Simulation summary

compound; case; method; remark; work-function-corrected N 1s binding energy shift (adsorbate-free surface Φ added) from N bonded to 2 C and Sn in tetrakis(dimethylamido)tin(IV) vapour [eV]
clean (0001) surface of ruthenium; "N atom (in C2H6N; bonded to 2 C, and to 2 Ru of the surface) of reacted Sn(NMe2)4 (split into C6H18N3Sn (on Ru) and C2H6N (on Ru)), surface concentration Γ = 0.99 nm⁻²"; RPBE ΔSCF on r2SCAN+rVV10 geometries; "not checked against measurements; other products may be lower"; 0.03